Simulation summary

When the (001) face of Ca3 Ga2 Pt4 [C2/m, no. 12] (16.9 Å thick film) is calculated with HSEsol (remark: doubtful), the DOS within ~0.2 eV of EF is 0.365 states/eV per atom.

When a 2D sheet of S1 Te1 Ti1 [R-3m, no. 166] (2-layer) is calculated with r²SCAN+D3(BJ), the DOS within ~0.2 eV of EF is 0.461 states/eV per atom.

When a (0001)-cut slab of Pt3 Zn2 (roughly 11 Å in thickness, corresponding to a {111} face of the cubic parent) is calculated with LDA+SOC, the DOS within ~0.2 eV of EF is 0.540 states/eV per atom.

When a (100)-cut slab of Ge1 S5 Sc5 (film thickness ~11 Å, plane indexed on the ordered lattice) is calculated with DFT (r2SCAN), the DOS within ~0.2 eV of EF is 0.378 states/eV per atom.

When a (110)-cut slab of molybdenum monophosphide (thickness ~8 Å, N replacing the outermost P atoms) is calculated with TM, the DOS within ~0.2 eV of EF is 0.757 states/eV per atom.

We ran DFT (PBEsol) on the (100) face of Ni1 P1 Pd1 [P4/nmm, no. 129] (10.7 Å thick film) and found that its DOS within ~0.2 eV of EF is 0.436 states/eV per atom.

We ran SG4 on the (10-10) face of O1 Sc3 [R-3c, no. 167] (4.8 Å thick film) and found that its DOS within ~0.2 eV of EF is 1.364 states/eV per atom.

We ran DFT (PBEsol) on Rh1 Ti7 [Immm, no. 71] and found that its DOS within ~0.2 eV of EF is 1.400 states/eV per atom, its Voigt–Reuss–Hill shear modulus is 45.33 GPa, its Young's modulus (Voigt–Reuss–Hill average) is 121.9 GPa, its Hill-averaged Poisson ratio is 0.345, its longitudinal sound velocity vl (polycrystalline) is 5.803 km/s and its shear sound speed (polycrystalline) is 2.823 km/s.

When the (100) face of Ag1 Pd2 Sc2 [P4/mbm, no. 127] (7.3 Å thick film) is calculated with DFT (PBEsol) (remark: doubtful), the DOS within ~0.2 eV of EF is 0.940 states/eV per atom.

When the (100) face of Mo1 Ta3 [Pmma, no. 51] (6.9 Å thick film) is calculated with vdW-DF-cx, the DOS within ~0.2 eV of EF is 1.144 states/eV per atom.

We ran DFT (r2SCAN) on the (110) surface of Pd2AuZn [Fm-3m] (4.4 Å film) and found that its DOS within ~0.2 eV of EF is 0.287 states/eV per atom.

When the (110) face of Ni3 Y2 [Cmce, no. 64] (8.8 Å thick film) is calculated with MS0, the DOS within ~0.2 eV of EF is 0.790 states/eV per atom.

We ran DFT (PBEsol) on C2 In1 Si1 Ti4 [P-6m2, no. 187] and found that its DOS within ~0.2 eV of EF is 0.382 states/eV per atom, its Voigt–Reuss–Hill shear modulus is 114.7 GPa, its Young's modulus (Voigt–Reuss–Hill average) is 276.3 GPa, its C11 is 309.2 GPa, its C12 is 78.71 GPa and its C13 is 82.85 GPa.

We ran AM05 on a (110)-cut slab of Co1 Ga1 Ge1 (film thickness ~10 Å, plane indexed on the ordered lattice) and found that its DOS within ~0.2 eV of EF is 0.693 states/eV per atom.

When a (110) film of NbVMn2 (about 10 Å thick, with Re for the outermost Mn) is calculated with DFT (PBEsol), the DOS within ~0.2 eV of EF is 0.836 states/eV per atom.

When the (010) face of C1 Co1 La1 [P21/c, no. 14] (9.3 Å thick film) is calculated with r²SCAN+rVV10, the DOS within ~0.2 eV of EF is 0.424 states/eV per atom.